Calculated properties

According to r²SCAN, Sc6Ru5Pt (Immm) has an unscreened free-electron (Drude) plasma energy of 6.22 eV, a minimum unscreened plasma energy over polarizations of 5.85 eV, a lowest-energy plasmon of 11.27 eV, a solar energy absorption of an opaque layer of 41 %, a visible light transmittance of a 10 nm film of 33 % and a spectral width of the hyperbolic regime of 0.00 eV.
At the r²SCAN level, Y3IrAg (Fmmm) shows a spectral width of the hyperbolic regime of 0.00 eV and a mean imaginary dielectric constant ε₂ due to interband transitions at wavelengths of 800 to 2500 nm of 37.